{"compound": "monoclinic Mn₂Cl₅", "space_group": "C2/m, No. 12", "method": "r2SCAN+rVV10", "net spin moment [Bohr magnetons per atom]": 0.0}
{"compound": "CrSeBr", "space_group": "I41md", "method": "PBE", "maximum on-site magnetic moment [Bohr magnetons]": 2.88, "magnetic polarization J [T]": 0.49, "lowest energy among non-FM spin configurations, referenced to FM [meV per magnetic atom]": 37}